According to WC, PtBiSe (space group No. 31) has an average DOS within approximately ±0.2 eV of the Fermi level of 0.531 states/eV per atom. At the r2SCAN level, niobium monoxide (space group No. 221) (+6.75% shear strain between [001] and [110]) shows an average DOS within approximately ±0.2 eV of the Fermi level of 0.370 states/eV per atom, a strain-induced change in total energy of 21.17 meV per atom and a shear stress τ of 7.974 GPa. At the r2SCAN level, LuCoPb (space group No. 194) shows an average DOS within approximately ±0.2 eV of the Fermi level of 0.636 states/eV per atom. At the PBEsol level, ErPdBi (space group No. 216) shows an average DOS within approximately ±0.2 eV of the Fermi level of 2.854 states/eV per atom, a ⟨vF⟩ of 0.702 10⁵ m/s, a spin polarization around the Fermi energy of -90.68 % and a largest single-site spin moment (m_max) of 2.572 μ_B.